First-principles data

ZrTi2Mo in P4/mmm, W substituting for Ti, 1 in 16
functional: DFT-PBEsol
substitution energy: 0.02 eV

Ge4C in #2, As-on-Ge substitution (site 4 of 4), 1 of 24 replaced
functional: r²SCAN+D3(BJ)
substitution energy: 0.25 eV

NiEuSi2 in #63, Sr-on-Eu substitution, 1 of 8 replaced
functional: DFT-PBEsol
remark: not the ground state
substitution energy: 0.90 eV

LiCNS in #62, Te-on-S substitution, 1 of 16 replaced
functional: DFT-PBEsol
remark: doubtful: the cell isn't fully relaxed
substitution energy: 1.48 eV

ordered Ge2.5Si4.5C in #6, In-on-Si substitution (site 4 of 9), 1 of 18 replaced
functional: DFT-r2SCAN
substitution energy: 1.34 eV

ScBa2AsO6 in #225, Ge-on-As substitution, 1 of 4 replaced
functional: PET-OMat-S+D3(BJ) (machine-learned potential)
substitution energy: -0.14 eV

Ir3Fe in #123, Cd-on-Ir substitution (site 1 of 2), 1 of 24 replaced
functional: DFT (LDA)
remark: doubtful: it includes the strain energy of another functional's geometry
substitution energy: 1.01 eV

CdSiP2 in I-42d, Ni substituting for Si, 1 in 8
functional: DFT-HSE06
remark: doubtful: it includes the strain energy of another functional's geometry
substitution energy: 2.56 eV

Li8Pb3 in C2/m, Ge substituting for Pb (14-fold site), 1 in 9
functional: MACE-MPA-0 (machine-learned potential)
substitution energy: 0.01 eV

IrLa2Ge3 in #191, Hf-on-La substitution (next to 12 Ge), 1 of 8 replaced
functional: r²SCAN+SOC
substitution energy: 2.64 eV

Pd6Sn2P in P31m, As substituting for Sn, 1 in 12
functional: DFT-r2SCAN
substitution energy: 0.75 eV

Mo3GaSe3 in P63/m, Pb substituting for Ga, 1 in 4
functional: DFT-PBEsol
remark: doubtful
substitution energy: 0.21 eV